Simulation summary

HSE06 gives Cu_Ga + H near the interface of amorphous Al2O3 on amorphous InGaZnO4 (1.9 Å into the amorphous InGaZnO4 from interface 1) (remark: one site in one model; an unsure charge correction; includes a wider rearrangement of the stack; not checked against measurements) an Eb (positive if bound) vs. interstitial H 4.7 Å into amorphous InGaZnO4, EF at the conduction band minimum of amorphous InGaZnO4 of 0.31 eV.